Compound  Symmetry  System  Functional  Remark  Result
MnCoNi6  P4/mmm  -  SevenNet-l3i5 (machine-learned potential)  -  bulk modulus B0 181 GPa
NbW3S7Se  P3m1  uniaxial [11-20] strain of -0.8%  r²SCAN+D3(BJ)  -  D(E) averaged from about 0.4 eV below to about 0.4 eV above EF 0.201 states/eV per atom; strain energy per atom 0.890 meV/atom; uniaxial stress σ (positive in tension) -1.776 GPa
brownmillerite Sr2In2O5  -  +1.6% axial strain along [100] at fixed cross-section  DFT (PBE)  -  conduction-band effective mass 0.27 m0
SrAl2HfO6  P-3m1  -  HSE06@PBE  -  calculated minimum direct band gap 4.597 eV
ErNbC2  R-3m  -  MACE-MPA-0 (machine-learned potential)  without LO-TO splitting  highest optical phonon frequency at Γ 564 cm⁻¹
ReMoO6  P4mm  -  r2SCAN meta-GGA  without LO-TO splitting  highest optical phonon frequency at Γ 944 cm⁻¹
ordered Sc0.5In0.5N  P4/mmm  -  LAK  -  conduction-band effective mass 0.15 m0
vacancy-ordered double perovskite Cs2PdI6  -  uniaxial [110] strain of +1%  DFT (PBEsol)  -  V/N 38.8 Å³ per atom
hedenbergite (CaFeSi2O6)  -  -  PBE+U  -  maximum local spin moment 3.760 μB
Mo3Se4  -  sheet  SCAN  -  work function 4.87 eV
AuCu3-type ScGa3  -  using the ScAl3 cell parameters  SevenNet-l3i5 (machine-learned potential)  without LO-TO splitting  highest optical phonon frequency at Γ 200 cm⁻¹
NbNiSi  F-43m  -  r2SCAN meta-GGA  -  D(E) averaged from about 0.2 eV below to about 0.2 eV above EF 0.878 states/eV per atom; average vF 3.292 10⁵ m/s
SiC  R-3m  -  SevenNet-l3i5 (machine-learned potential)  -  lowest ω_opt(Γ) (< 0 if imaginary) 231.0 cm⁻¹
Ge5Si3  P3m1  at 2 GPa  DFT (PBE)  -  change in cell volume -2.600 %
Rb4HCl3  Imma  -  HSE06 hybrid DFT  doubtful: it includes the strain energy of another functional's geometry  energy per atom referenced to the P4/mmm atomic arrangement -1.674 meV/atom
cubic perovskite RbMnF3  Pm-3m  -  DFT-LDA  -  maximum local spin moment 4.007 μB